Simulation summary

## GeSi5N8 (space group Pm), Ga substituting for Si (site 4 of 5), 10% Ga
DFT-PBEsol results
remark: doubtful: the moment doesn't fit the electron count, so bands are partly filled on this k-mesh
M$_{tot}$ per cell: 0.667 μ_B
highest spin magnetic moment among all atomic sites: 0.127 μ_B

## WMoS3Se (space group P3m1), Cl substituting for S (site 2 of 3), 16.7% Cl
DFT (LDA) results
remark: doubtful
M$_{tot}$ per cell: 0.000 μ_B
highest spin magnetic moment among all atomic sites: 0.000 μ_B

## ordered W$_{0.5}$Mo$_{0.5}$SSe (space group Pm), Sb at the Mo position (site 2 of 2), 1 of 4 replaced
PBE+D3(BJ) results
remark: doubtful: the moment doesn't fit the electron count, so bands are partly filled on this k-mesh
M$_{tot}$ per cell: 0.814 μ_B
highest spin magnetic moment among all atomic sites: 0.143 μ_B

## ordered Mg$_{0.5}$Zn$_{0.5}$Al$_2$O$_4$ (space group I$\bar{4}$m2), Pb at the Al position, 1 of 8 replaced
PBE+D3(BJ) results
remark: doubtful
M$_{tot}$ per cell: 0.241 μ_B
highest spin magnetic moment among all atomic sites: 0.062 μ_B

## Al8As7Sb (space group C2), neutral Al-on-As antisite (site 1 of 4), 32-atom cell
DFT-PBEsol results
remark: doubtful
M$_{tot}$ per cell: 0.355 μ_B
highest spin magnetic moment among all atomic sites: 0.039 μ_B

## zinc cobalt sulfide (ZnCo$_2$S$_4$) (space group I4$_1$/amd), Mn at the Co position, 1 of 8 replaced
DFT-PBEsol results
M$_{tot}$ per cell: 2 μ_B
highest spin magnetic moment among all atomic sites: 2.072 μ_B

## α-Li$_2$O, Zn at the Li position, 1 of 16 replaced
r2SCAN+D3(BJ) results
M$_{tot}$ per cell: 0.969 μ_B
highest spin magnetic moment among all atomic sites: 0.206 μ_B

## BiSbTe$_3$, Si at the Sb position in a sheet, 25% Si-doped, at an in-plane biaxial strain of +0.8%
DFT-HSE06 results
remark: doubtful
M$_{tot}$ per cell: 0.500 μ_B
highest spin magnetic moment among all atomic sites: 0.075 μ_B